DFT results

## reaction Ru(EtCp)(dmpd)* → Ru(CH3C(CH2)CHC(CH2)CH2)(EtCp)* + H* on Ru(10-15) precovered with 5.9 CO per nm², 1.69 nm² cell, dmpd: 2,4-dimethylpentadienyl
optB88-vdW//rev-vdW-DF2 results
remark: the same calculation in rev-vdW-DF2 missed its lab check on clean surfaces' barriers; any barrier to entering the layer is left out
apparent activation barrier, referenced to the gas-phase reactant: -2.94 eV

## Rh(hfac)(CO)2(ads) → Rh(hfac)(CO)(ads) + CO(ads) on Rh(111) bearing 23.5 B atoms per square nanometre, 1.57 nm² cell, hfac: hexafluoroacetylacetonate
optB88-vdW//rev-vdW-DF2 results
remark: the same calculation in rev-vdW-DF2 missed its lab check on clean surfaces' barriers; the layer has a lower arrangement that the search missed; the barrier may be too high, as the path starts above the reactants' lowest state; the surface itself rearranges; the search may have missed a lower arrangement of the layer
apparent activation barrier, referenced to the gas-phase reactant: -2.88 eV
transition-state energy relative to that on the clean surface, both referenced to the gas phase: 0.15 eV

## elementary step NH3* → NH2* + H* on EtCp-covered Mo(110) (2.3 EtCp nm⁻²), 1.75 nm² cell
optB88-vdW//rev-vdW-DF2 results
remark: the same calculation in rev-vdW-DF2 missed its lab check on clean surfaces' barriers; any barrier to entering the layer is left out
apparent activation barrier, referenced to the gas-phase reactant: 0.08 eV

## reaction Ti(N(CH3)2)2Cl2* → Ti(N(CH3)2)2Cl* + Cl* on Al-terminated Al3Ti(110) precovered with 7.1 CH3 per nm², 1.4 nm² cell
rev-vdW-DF2 results
remark: this method missed its lab check on clean surfaces' barriers; the layer has a lower arrangement that the search missed; the layer rearranges into a higher form than its reference, and a lower one may exist; the search may have missed a lower arrangement of the layer; the layer is metastable; any barrier to entering the layer is left out; only an estimate, as no saddle converged
apparent activation barrier, referenced to the gas-phase reactant: 0.25 eV

## Si2H6* dissociation to 2 SiH3* on NiSi2(111) (Si-terminated) with a preadsorbed PF3 coverage of 1.7 nm⁻², 1.15 nm² cell
RPBE//rev-vdW-DF2 results
remark: only an estimate, as no saddle converged
apparent activation barrier, referenced to the gas-phase reactant: 1.22 eV
transition-state energy relative to that on the clean surface, both referenced to the gas phase: -0.05 eV

## the reaction SiH3CH3* → CH3* + SiH3* on Si-terminated CoSi2(111) precovered with 2.7 Me-amd per nm², 1.49 nm² cell, Me-amd: N,N'-dimethylacetamidinate
r²SCAN+rVV10//rev-vdW-DF2 results
remark: the same calculation in rev-vdW-DF2 missed its lab check on clean surfaces' barriers; the layer has a lower arrangement that the search missed; counts from the reactant's rearranged layer; the top may be too high, as its layer is in a higher form than the reactant's; the barrier may be too low, as DFT didn't follow the whole path
apparent activation barrier, referenced to the gas-phase reactant: 1.65 eV

## the reaction RuCl2(CO)3* → RuCl2(CO)2* + CO* on Al-terminated RuAl(100) precovered with 5.6 CH3 per nm², 1.07 nm² cell
rev-vdW-DF2 results
remark: this method missed its lab check on clean surfaces' barriers; the layer rearranges into a higher form than its reference, and a lower one may exist; any barrier to entering the layer is left out
apparent activation barrier, referenced to the gas-phase reactant: -1.69 eV

## reaction Cu(dmap)2* → Cu(CH3N(CH3)CH2C(CH3)O)(dmap)* + H* on Al-terminated θ-CuAl2(001) precovered with 16.4 H per nm², 1.83 nm² cell, dmap: 1-dimethylamino-2-propoxide
r²SCAN+rVV10//rev-vdW-DF2 results
remark: the same calculation in rev-vdW-DF2 missed its lab check on clean surfaces' barriers; the saddle has no imaginary mode on a rigid slab; the surface itself rearranges; the layer rearranges into a higher form than its reference, and a lower one may exist; may include a further rebuilding of the surface
apparent activation barrier, referenced to the gas-phase reactant: -2.31 eV

## Al(CH3)3* → Al(CH3)2* + CH3* on Cl-precovered, Al-terminated Al3Ta(110) (8.6 Cl/nm²), 1.4 nm² cell
rev-vdW-DF2 results
remark: this method missed its lab check on clean surfaces' barriers; the layer has a lower arrangement that the search missed; the surface itself rearranges; counts from the reactant's rearranged layer; the top may be too high, as its layer is in a higher form than the reactant's; may include a further rebuilding of the surface; any barrier to entering the layer is left out; only an estimate, as no saddle converged
apparent activation barrier, referenced to the gas-phase reactant: 0.29 eV

## the reaction CH3CH2CH3* → CH3CH2CH2* + H* on Si-terminated ZrSi2(021) (axes c < a < b)
RPBE//rev-vdW-DF2 results
remark: the barrier may be too low, as DFT didn't follow the whole path
apparent activation barrier, referenced to the gas-phase reactant: 1.76 eV

## AlI3* → AlI2* + I*, Al/Sc-terminated Al3Sc(111), 2.5 Me-amd nm⁻² precoverage, 2.03 nm² cell, Me-amd: N,N'-dimethylacetamidinate
rev-vdW-DF2 results
remark: this method missed its lab check on clean surfaces' barriers
apparent activation barrier, referenced to the gas-phase reactant: -1.88 eV

## dissociation of adsorbed SiH4 into adsorbed SiH3 and H on Cl-covered, Si-terminated tetragonal MoSi2(112) (8.1 Cl nm⁻²), 1.24 nm² cell
optB88-vdW//rev-vdW-DF2 results
remark: the same calculation in rev-vdW-DF2 missed its lab check on clean surfaces' barriers; the layer has a lower arrangement that the search missed; the surface itself rearranges; the layer rearranges into a higher form than its reference, and a lower one may exist; may include a further rebuilding of the surface; a lower path, on which other bonds change too, may exist
apparent activation barrier, referenced to the gas-phase reactant: 1.09 eV
transition-state energy relative to that on the clean surface, both referenced to the gas phase: 0.81 eV